First-principles data

r²SCAN run on Ta2Si in I4/mcm, interstitial N next to a vacancy of Ta (remark: not checked against measurements) finished: ΔE_f relative to the most stable N site (Ta-rich limit set by E_f = 0 for a native defect) = 3.91 eV, ΔE_f relative to the most stable N site (Si-rich limit set by E_f = 0 for a native defect) = 1.30 eV, ΔE_f relative to the most stable N site (midpoint chemical potentials) = 2.36 eV
GGA-PBEsol run on titanium silicide (TiSi) in Pnma, #62, (N_i + V_Ti) complex (remark: not checked against measurements) finished: ΔE_f relative to the most stable N site (Ti-rich limit set by E_f = 0 for a native defect) = 5.23 eV, ΔE_f relative to the most stable N site (Si-rich limit set by E_f = 0 for a native defect) = 0.12 eV, ΔE_f relative to the most stable N site (midpoint chemical potentials) = 1.89 eV